Relaxed structures from a DFT study of Os on Mo's site at the 1/2⟨111⟩ 71° mixed dislocation in Mo (Im-3m)

They can include metastable forms and reference structures, such as a clean host or a free molecule. Learned potentials proposed many of the starting structures, and made any amorphous part.

The defect in the dipole's cell (Mo608Os), relaxed in PBEsol with the first 411 atoms held:
609
Lattice="37.2058 0 -0.4518 1.2365 31.0146 0.4354 0 0 8.1315" pbc="T T T"
Mo 25.064 1.937 -0.149
Mo 32.927 1.933 -0.083
Mo 28.993 4.07 -0.117
Mo 36.82 4.25 -0.085
Mo 21.181 4.267 -0.144
Mo 25.13 6.333 -0.12
Mo 32.86 6.316 -0.112
Mo 17.371 6.608 -0.111
Mo 28.992 8.49 -0.117
Mo 36.648 8.634 -0.127
Mo 21.357 8.67 -0.1
Mo 13.905 9.036 0.001
Mo 17.725 11.089 -0.047
Mo 14.124 13.567 0.037
Mo 17.855 15.637 0.018
Mo 10.41 11.468 0.111
Mo 10.399 15.875 0.106
Mo 6.924 9.01 0.228
Mo 6.688 13.537 0.182
Mo 22.271 30.952 0.219
Mo 3.434 6.584 0.337
Mo 3.089 11.046 0.273
Mo 30.23 30.675 0.32
Mo 3.693 2.279 0.429
Mo 7.634 4.643 0.438
Mo 38.205 30.953 0.424
Mo 7.77 0.3 0.521
Mo 15.705 0.194 0.643
Mo 11.747 2.535 0.604
Mo 19.779 2.158 0.719
Mo 15.888 4.507 0.737
Mo 11.963 6.821 0.708
Mo 27.685 1.873 0.775
Mo 35.569 2.031 0.842
Mo 31.592 4.093 0.797
Mo 23.794 4.17 0.767
Mo 27.705 6.286 0.785
Mo 35.445 6.386 0.794
Mo 19.969 6.503 0.786
Mo 31.546 8.502 0.784
Mo 23.896 8.584 0.795
Mo 16.336 8.886 0.841
Mo 20.198 10.967 0.831
Mo 16.582 13.432 0.902
Mo 5.072 28.987 0.946
Mo 9.275 9.206 1.041
Mo 12.848 11.391 0.952
Mo 9.16 13.642 1.036
Mo 12.898 15.846 0.98
Mo 16.654 17.957 0.961
Mo 9.136 18.08 1.014
Mo 5.331 20.204 1.024
Mo 12.914 20.298 0.997
Mo 16.745 22.435 0.993
Mo 9.094 22.517 1.004
Mo 5.196 24.632 0.994
Mo 12.935 24.733 1.003
Mo 16.847 26.849 1.021
Mo 9.049 26.926 0.991
Mo 12.955 29.146 1.013
Mo 5.542 11.198 1.137
Mo 5.418 15.718 1.07
Mo 20.862 28.861 1.069
Mo 24.936 30.825 1.146
Mo 6.079 6.699 1.244
Mo 1.978 8.735 1.219
Mo 2.253 4.361 1.279
Mo 32.871 30.719 1.268
Mo 2.436 0.066 1.365
Mo 6.379 2.417 1.367
Mo 36.948 28.74 1.36
Mo 10.411 0.344 1.469
Mo 10.405 4.759 1.465
Mo 18.37 0.067 1.57
Mo 22.428 2.039 1.639
Mo 14.434 2.425 1.569
Mo 30.302 1.872 1.702
Mo 26.396 4.1 1.68
Mo 34.199 4.157 1.712
Mo 18.549 4.379 1.656
Mo 30.28 6.28 1.691
Mo 22.553 6.41 1.687
Mo 14.726 6.717 1.691
Mo 26.442 8.519 1.693
Mo 34.1 8.553 1.686
Mo 18.83 8.77 1.719
Mo 22.694 10.862 1.719
Mo 15.277 11.234 1.798
Mo 19.039 13.299 1.776
Mo 19.135 17.845 1.843
Mo 11.562 9.219 1.891
Mo 11.65 13.653 1.893
Mo 7.902 15.827 1.942
Mo 15.384 15.757 1.855
Mo 11.649 18.09 1.903
Mo 15.437 20.244 1.889
Mo 7.852 20.278 1.916
Mo 19.283 22.349 1.888
Mo 3.993 22.384 1.915
Mo 11.648 22.529 1.905
Mo 7.78 24.703 1.9
Mo 15.511 24.686 1.909
Mo 3.821 26.769 1.873
Mo 19.46 26.752 1.932
Mo 11.648 26.949 1.905
Mo 7.714 29.086 1.871
Mo 15.577 29.082 1.937
Mo 7.973 11.368 1.982
Mo 4.231 13.387 2.03
Mo 4.138 17.908 1.959
Mo 23.527 28.731 1.992
Mo 0.83 6.478 2.149
Mo 4.482 8.855 2.097
Mo 0.609 10.919 2.105
Mo 27.591 30.718 2.084
Mo 1.02 2.149 2.216
Mo 4.919 4.491 2.198
Mo 8.834 6.815 2.218
Mo 35.532 30.827 2.206
Mo 5.109 0.192 2.293
Mo 9.07 2.532 2.331
Mo 13.05 0.301 2.416
Mo 17.114 2.289 2.507
Mo 13.177 4.653 2.495
Mo 25.064 1.937 2.562
Mo 32.927 1.933 2.628
Mo 28.993 4.07 2.593
Mo 36.82 4.25 2.625
Mo 21.181 4.267 2.567
Mo 25.13 6.333 2.59
Mo 32.86 6.316 2.599
Mo 17.371 6.608 2.6
Mo 28.992 8.49 2.594
Mo 36.648 8.634 2.584
Mo 21.357 8.67 2.61
Mo 13.905 9.036 2.712
Mo 17.725 11.089 2.663
Mo 14.124 13.567 2.748
Mo 17.855 15.637 2.729
Mo 2.414 28.87 2.735
Mo 10.41 11.467 2.822
Mo 10.399 15.875 2.816
Mo 6.629 18.014 2.839
Mo 14.158 18.044 2.789
Mo 17.947 20.157 2.78
Mo 10.383 20.311 2.812
Mo 6.541 22.465 2.813
Mo 14.199 22.5 2.805
Mo 18.088 24.609 2.811
Mo 10.36 24.739 2.807
Mo 6.441 26.862 2.786
Mo 14.244 26.919 2.819
Mo 10.339 29.147 2.796
Mo 6.924 9.01 2.939
Mo 6.688 13.537 2.893
Mo 18.212 28.98 2.86
Mo 22.271 30.952 2.93
Mo 3.434 6.584 3.047
Mo 3.089 11.046 2.983
Mo 30.23 30.675 3.031
Mo 3.693 2.279 3.139
Mo 7.634 4.643 3.148
Mo 38.205 30.953 3.135
Mo 7.77 0.3 3.232
Mo 11.747 2.535 3.315
Mo 15.705 0.194 3.353
Mo 19.779 2.158 3.43
Mo 15.888 4.507 3.448
Mo 11.963 6.821 3.419
Mo 27.685 1.873 3.485
Mo 31.592 4.093 3.508
Mo 23.794 4.17 3.477
Mo 27.705 6.286 3.495
Mo 35.445 6.386 3.505
Mo 19.969 6.503 3.497
Mo 31.546 8.502 3.495
Mo 23.896 8.584 3.505
Mo 20.198 10.967 3.542
Mo 35.569 2.031 3.553
Mo 16.336 8.886 3.552
Mo 16.582 13.432 3.612
Mo 12.848 11.391 3.662
Mo 9.16 13.642 3.746
Mo 12.898 15.846 3.691
Mo 16.654 17.957 3.672
Mo 9.136 18.08 3.725
Mo 5.331 20.204 3.735
Mo 12.914 20.298 3.707
Mo 16.745 22.435 3.704
Mo 9.094 22.517 3.714
Mo 5.196 24.632 3.704
Mo 12.935 24.733 3.714
Mo 16.847 26.849 3.732
Mo 9.049 26.926 3.701
Mo 5.072 28.987 3.657
Mo 12.955 29.146 3.724
Mo 9.274 9.205 3.752
Mo 5.542 11.198 3.848
Mo 5.418 15.718 3.78
Mo 20.862 28.861 3.78
Mo 1.978 8.735 3.929
Mo 24.936 30.825 3.857
Mo 2.253 4.361 3.99
Mo 6.079 6.699 3.954
Mo 32.871 30.719 3.978
Mo 2.436 0.066 4.075
Mo 6.379 2.417 4.078
Mo 36.948 28.74 4.071
Mo 10.411 0.344 4.179
Mo 10.405 4.759 4.176
Mo 18.37 0.067 4.28
Mo 22.428 2.039 4.349
Mo 14.434 2.425 4.279
Mo 30.302 1.872 4.413
Mo 26.396 4.1 4.39
Mo 34.199 4.157 4.423
Mo 18.549 4.379 4.367
Mo 30.28 6.28 4.402
Mo 22.553 6.41 4.398
Mo 14.726 6.717 4.402
Mo 26.442 8.519 4.404
Mo 34.1 8.553 4.396
Mo 18.83 8.77 4.429
Mo 22.694 10.862 4.429
Mo 15.277 11.234 4.509
Mo 19.039 13.299 4.487
Mo 11.562 9.219 4.602
Mo 11.65 13.653 4.603
Mo 15.384 15.757 4.565
Mo 19.135 17.845 4.553
Mo 11.649 18.09 4.613
Mo 15.437 20.244 4.6
Mo 7.852 20.278 4.627
Mo 19.283 22.349 4.599
Mo 3.993 22.384 4.626
Mo 11.648 22.529 4.616
Mo 7.78 24.703 4.61
Mo 15.511 24.686 4.619
Mo 3.821 26.769 4.584
Mo 19.46 26.752 4.642
Mo 11.648 26.949 4.616
Mo 7.714 29.086 4.581
Mo 15.577 29.082 4.647
Mo 7.973 11.368 4.693
Mo 4.231 13.387 4.741
Mo 7.902 15.827 4.653
Mo 4.138 17.908 4.669
Mo 23.527 28.731 4.703
Mo 4.482 8.855 4.808
Mo 0.609 10.919 4.816
Mo 27.591 30.718 4.794
Mo 1.02 2.149 4.926
Mo 4.919 4.491 4.909
Mo 0.83 6.478 4.86
Mo 8.834 6.815 4.928
Mo 35.532 30.827 4.917
Mo 5.109 0.192 5.004
Mo 9.07 2.532 5.041
Mo 13.05 0.301 5.126
Mo 17.114 2.289 5.218
Mo 13.177 4.653 5.205
Mo 25.064 1.937 5.272
Mo 32.927 1.933 5.338
Mo 28.993 4.07 5.304
Mo 36.82 4.25 5.336
Mo 21.181 4.267 5.277
Mo 25.13 6.333 5.301
Mo 32.86 6.316 5.309
Mo 17.371 6.608 5.31
Mo 28.992 8.49 5.304
Mo 36.648 8.634 5.294
Mo 21.357 8.67 5.321
Mo 13.905 9.036 5.422
Mo 17.725 11.089 5.374
Mo 17.855 15.637 5.439
Mo 2.414 28.87 5.445
Mo 10.41 11.467 5.532
Mo 14.124 13.567 5.459
Mo 10.399 15.875 5.527
Mo 14.158 18.044 5.5
Mo 17.947 20.157 5.49
Mo 10.383 20.311 5.522
Mo 6.541 22.465 5.524
Mo 14.199 22.5 5.516
Mo 18.088 24.609 5.522
Mo 10.36 24.739 5.518
Mo 6.441 26.862 5.497
Mo 14.244 26.919 5.529
Mo 10.339 29.147 5.507
Mo 6.924 9.01 5.649
Mo 6.688 13.537 5.603
Mo 6.629 18.014 5.55
Mo 18.212 28.98 5.57
Mo 22.271 30.952 5.64
Mo 3.089 11.046 5.694
Mo 30.23 30.675 5.741
Mo 3.693 2.279 5.85
Mo 3.434 6.584 5.758
Mo 38.205 30.953 5.845
Mo 7.77 0.3 5.942
Mo 7.634 4.642 5.859
Mo 11.747 2.535 6.025
Mo 15.705 0.194 6.064
Mo 19.779 2.158 6.14
Mo 11.963 6.821 6.129
Mo 27.685 1.873 6.196
Mo 31.592 4.093 6.218
Mo 23.794 4.17 6.188
Mo 15.888 4.507 6.158
Mo 27.705 6.286 6.206
Mo 35.445 6.386 6.215
Mo 19.969 6.503 6.207
Mo 31.546 8.502 6.205
Mo 23.896 8.584 6.216
Mo 35.569 2.031 6.263
Mo 16.336 8.886 6.262
Mo 20.198 10.967 6.252
Mo 16.582 13.432 6.323
Mo 12.848 11.39 6.373
Mo 12.898 15.846 6.401
Mo 16.654 17.957 6.382
Mo 9.136 18.08 6.435
Mo 5.331 20.204 6.445
Mo 12.914 20.298 6.418
Mo 16.745 22.435 6.415
Mo 9.094 22.517 6.425
Mo 5.196 24.632 6.415
Mo 12.935 24.733 6.424
Mo 16.847 26.849 6.442
Mo 9.049 26.926 6.412
Mo 5.072 28.987 6.367
Mo 12.955 29.146 6.434
Mo 9.274 9.206 6.463
Mo 9.16 13.642 6.457
Mo 5.418 15.718 6.491
Mo 20.862 28.861 6.49
Mo 1.978 8.735 6.64
Mo 5.542 11.198 6.558
Mo 24.936 30.826 6.567
Mo 2.253 4.361 6.7
Mo 6.079 6.699 6.665
Mo 32.871 30.719 6.689
Mo 2.436 0.066 6.786
Mo 6.379 2.417 6.789
Mo 36.948 28.74 6.781
Mo 10.411 0.344 6.89
Mo 10.405 4.758 6.887
Mo 18.37 0.067 6.991
Mo 14.434 2.425 6.99
Mo 30.302 1.872 7.124
Mo 22.428 2.039 7.06
Mo 26.396 4.1 7.101
Mo 34.199 4.157 7.134
Mo 18.549 4.379 7.078
Mo 30.28 6.28 7.113
Mo 22.553 6.41 7.109
Mo 14.726 6.717 7.113
Mo 26.442 8.519 7.115
Mo 34.1 8.553 7.107
Mo 18.83 8.77 7.14
Mo 22.694 10.862 7.14
Mo 15.277 11.234 7.22
Mo 19.039 13.299 7.198
Mo 11.562 9.219 7.313
Mo 11.65 13.653 7.314
Mo 15.384 15.757 7.276
Mo 19.135 17.845 7.264
Mo 11.649 18.09 7.324
Mo 15.437 20.244 7.311
Mo 7.852 20.278 7.338
Mo 19.283 22.349 7.31
Mo 3.993 22.384 7.337
Mo 11.648 22.529 7.327
Mo 7.78 24.703 7.321
Mo 15.511 24.686 7.33
Mo 3.821 26.769 7.295
Mo 11.648 26.949 7.327
Mo 7.714 29.086 7.292
Mo 7.973 11.368 7.404
Mo 7.902 15.827 7.364
Mo 4.138 17.908 7.38
Mo 19.46 26.752 7.353
Mo 23.527 28.731 7.413
Mo 15.577 29.082 7.358
Mo 4.482 8.855 7.519
Mo 0.609 10.919 7.527
Mo 4.231 13.387 7.452
Mo 27.591 30.718 7.504
Mo 1.02 2.149 7.637
Mo 4.919 4.491 7.62
Mo 0.83 6.478 7.571
Mo 8.834 6.815 7.639
Mo 35.532 30.827 7.627
Mo 5.109 0.192 7.715
Mo 13.05 0.301 7.837
Mo 9.07 2.532 7.752
Mo 17.114 2.289 7.929
Mo 13.177 4.653 7.916
Mo 14.158 18.044 8.211
Mo 17.947 20.157 8.201
Mo 10.383 20.311 8.233
Mo 6.541 22.465 8.235
Mo 14.199 22.5 8.227
Mo 18.088 24.609 8.233
Mo 10.36 24.739 8.229
Mo 6.441 26.862 8.208
Mo 14.244 26.919 8.24
Mo 2.414 28.87 8.156
Mo 10.339 29.147 8.218
Mo 6.629 18.014 8.261
Mo 18.212 28.98 8.281
Mo 36.502 13.111 -0.17
Mo 32.737 15.194 -0.156
Mo 32.788 10.742 -0.128
Mo 25.204 10.776 -0.1
Mo 28.992 12.93 -0.114
Mo 21.506 13.174 -0.055
Mo 25.257 15.263 -0.067
Mo 28.983 17.354 -0.1
Mo 21.603 17.72 0.012
Mo 25.365 19.784 -0.012
Mo 21.811 22.249 0.07
Mo 25.913 24.3 0.097
Mo 22.092 26.64 0.132
Mo 2.95 15.581 0.201
Mo 26.208 28.593 0.22
Mo 30.236 26.256 0.322
Mo 34.262 28.601 0.421
Mo 34.561 24.319 0.545
Mo 35.221 15.302 0.719
Mo 31.474 17.394 0.74
Mo 35.106 19.822 0.658
Mo 31.363 21.787 0.739
Mo 27.727 10.721 0.792
Mo 35.309 10.815 0.765
Mo 31.504 12.941 0.774
Mo 23.987 13.062 0.827
Mo 27.737 15.164 0.813
Mo 27.812 19.628 0.816
Mo 20.32 15.51 0.894
Mo 24.061 17.587 0.886
Mo 24.307 22.132 0.946
Mo 20.443 20.052 0.957
Mo 1.457 22.284 1.023
Mo 20.672 24.515 1.002
Mo 1.182 26.657 0.961
Mo 1.665 17.777 1.083
Mo 28.677 24.206 1.088
Mo 24.754 26.512 1.052
Mo 1.771 13.242 1.159
Mo 28.895 28.482 1.184
Mo 33.006 26.374 1.349
Mo 37.548 19.973 1.518
Mo 37.207 24.435 1.453
Mo 37.69 15.438 1.589
Mo 33.951 17.484 1.607
Mo 33.712 22.011 1.563
Mo 30.257 10.708 1.687
Mo 26.484 12.979 1.711
Mo 34.011 13.006 1.66
Mo 30.24 15.148 1.681
Mo 26.52 17.454 1.749
Mo 30.233 19.553 1.675
Mo 22.787 15.383 1.77
Mo 22.916 19.93 1.835
Mo 26.741 21.982 1.782
Mo 23.27 24.411 1.899
Mo 27.466 26.364 2.008
Mo 31.57 28.485 2.167
Mo 31.804 24.193 2.275
Mo 35.722 26.528 2.301
Mo 36.157 22.163 2.405
Mo 36.502 13.111 2.54
Mo 36.409 17.632 2.471
Mo 32.663 19.649 2.521
Mo 32.788 10.742 2.583
Mo 25.204 10.776 2.61
Mo 28.992 12.93 2.598
Mo 32.734 15.201 2.551
Mo 25.256 15.262 2.645
Mo 28.993 17.37 2.606
Mo 29.08 21.797 2.609
Mo 21.506 13.175 2.656
Mo 21.603 17.721 2.722
Mo 25.373 19.786 2.693
Mo 2.826 20.1 2.847
Mo 21.811 22.249 2.78
Mo 25.914 24.302 2.807
Mo 2.605 24.54 2.802
Mo 22.093 26.64 2.842
Mo 2.95 15.581 2.911
Mo 26.208 28.592 2.931
Mo 30.236 26.257 3.034
Mo 34.261 28.6 3.131
Mo 34.563 24.321 3.256
Mo 35.223 15.301 3.428
Mo 35.09 19.82 3.371
Mo 27.727 10.722 3.502
Mo 35.309 10.815 3.475
Mo 31.504 12.939 3.483
Mo 23.987 13.063 3.537
Mo 27.746 15.182 3.524
Mo 31.479 17.381 3.464
Mo 27.798 19.627 3.544
Mo 31.366 21.811 3.457
Mo 20.321 15.509 3.605
Mo 24.061 17.587 3.596
Mo 20.443 20.052 3.667
Mo 24.307 22.133 3.655
Mo 1.456 22.283 3.733
Mo 20.672 24.515 3.712
Mo 1.182 26.657 3.672
Mo 1.664 17.777 3.793
Mo 28.68 24.186 3.797
Mo 24.753 26.512 3.762
Mo 1.77 13.243 3.869
Mo 28.895 28.481 3.896
Mo 33.006 26.374 4.058
Mo 37.551 19.973 4.228
Mo 37.207 24.435 4.163
Mo 37.69 15.438 4.299
Mo 33.95 17.484 4.319
Mo 33.713 22.008 4.276
Mo 30.258 10.709 4.398
Mo 26.484 12.977 4.42
Mo 34.01 13.008 4.369
Mo 30.243 15.148 4.395
Mo 30.229 19.552 4.39
Mo 22.786 15.383 4.48
Mo 26.519 17.454 4.461
Mo 22.919 19.93 4.544
Mo 26.742 21.985 4.496
Mo 23.27 24.411 4.609
Mo 27.465 26.363 4.717
Mo 31.571 28.486 4.879
Mo 31.81 24.212 4.984
Mo 35.722 26.528 5.011
Mo 36.157 22.163 5.114
Mo 36.409 17.632 5.18
Mo 32.649 19.649 5.248
Mo 32.788 10.741 5.293
Mo 25.204 10.776 5.32
Mo 28.992 12.931 5.307
Mo 36.503 13.11 5.251
Mo 32.744 15.184 5.262
Mo 28.998 17.383 5.329
Mo 29.083 21.771 5.328
Mo 21.506 13.174 5.366
Mo 25.257 15.263 5.354
Mo 21.602 17.721 5.432
Mo 25.357 19.787 5.405
Mo 21.81 22.25 5.491
Mo 25.915 24.3 5.518
Mo 2.605 24.54 5.513
Mo 2.95 15.581 5.622
Mo 2.826 20.099 5.557
Mo 22.092 26.64 5.553
Mo 26.208 28.593 5.642
Mo 30.235 26.256 5.744
Mo 34.261 28.601 5.842
Mo 34.563 24.319 5.967
Mo 35.222 15.302 6.14
Mo 35.097 19.819 6.075
Mo 27.727 10.722 6.213
Mo 35.309 10.815 6.185
Mo 31.504 12.94 6.195
Mo 23.987 13.063 6.248
Mo 27.744 15.175 6.231
Mo 31.489 17.365 6.17
Mo 31.376 21.822 6.171
Mo 20.321 15.509 6.315
Mo 24.059 17.586 6.307
Mo 27.775 19.63 6.25
Mo 20.444 20.052 6.378
Mo 24.304 22.133 6.366
Mo 1.457 22.284 6.443
Mo 20.672 24.515 6.423
Mo 1.183 26.657 6.382
Mo 1.664 17.776 6.503
Mo 28.677 24.184 6.503
Mo 24.753 26.512 6.472
Mo 1.771 13.242 6.58
Mo 28.894 28.481 6.606
Mo 33.008 26.375 6.771
Mo 37.552 19.973 6.938
Mo 37.207 24.435 6.873
Mo 37.691 15.437 7.01
Mo 33.951 17.485 7.03
Mo 33.718 22.005 6.986
Mo 30.257 10.708 7.108
Mo 26.482 12.974 7.13
Mo 34.012 13.004 7.081
Mo 30.241 15.148 7.103
Os 30.231 19.532 7.098
Mo 22.785 15.382 7.191
Mo 26.519 17.454 7.17
Mo 26.735 21.979 7.204
Mo 22.916 19.93 7.256
Mo 23.27 24.412 7.32
Mo 27.464 26.364 7.426
Mo 31.571 28.485 7.589
Mo 31.808 24.192 7.701
Mo 35.722 26.528 7.722
Mo 36.16 22.164 7.826
Mo 36.411 17.631 7.891
Mo 32.686 19.652 7.946
Mo 29.069 21.808 8.027
Mo 2.605 24.541 8.224
Mo 2.825 20.1 8.268
